Simulation summary

r2SCAN+rVV10 predicts that the reaction O-WF5* + H2S → O-WF4(SH)* + HF (co-reactant's ligand exchange; following O-H* + WF6 → O-WF5* + HF; the grafted W is bonded to one O of the surface) on α-cristobalite SiO2(101) with 4.9 single silanols per nm² (1.63 nm² cell) has a highest occupied level of the slab (after the step, with any gaseous product gone, relative to vacuum) of -7.80 eV, a lowest unoccupied level of the slab (after the step, with any gaseous product gone, relative to vacuum) of -5.28 eV and a change in the cell's outward dipole (after the step, with any gaseous product gone, from the surface before the step) of -0.15 e Å.
r2SCAN+rVV10 gives the etch step (*Ge)(*GeH)2Ge• + SF4(g) → (*Ge)(*GeH)2GeF + SF3(g) (the dangling bond taking F from SF4) on Ge(110):H (1 H per top Ge) (cell area 1.36 nm²) (remark: its k-points omit Γ, so the gap may be too wide) a highest occupied level of the slab (before the step, relative to vacuum) of -4.88 eV and a lowest unoccupied level of the slab (before the step, relative to vacuum) of -4.07 eV.